DFT results

Within DFT (r2SCAN), the magnesium platinum silicide MgPt5Si (space group P4/mmm, No. 123) is found to have an elastic shear modulus of 70 GPa and a modulus of elasticity in tension of 190 GPa.

Within HSE06 with spin-orbit coupling, LuBiO4 (space group P2/c) is found to have a computed electronic band gap of 2.1 eV.